r²SCAN+rVV10 run on rhodium (100) surface, bare before adsorption, with 10.5 × 10¹⁴ S atoms/cm² adsorbed, lateral cell area of 1.15 nm² (remark: a rebuilt layer, which a real surface needn't reach; its electronic state is in doubt; r2SCAN+rVV10's magnetism here may be an artefact) finished: mean Bader charge before modification of surface Rh bonded to 2 S of the added atoms = -0.02 e, post-modification mean Bader charge of surface Rh bound to 2 added S = 0.15 e, average initial length of the Rh–Rh back bonds left unbroken by the modification, for surface Rh atoms that bond to 2 added S = 2.657 Å, mean bond distance from surface Rh carrying 2 added S to its back-bonded Rh neighbours, intact bonds, after modification = 2.730 Å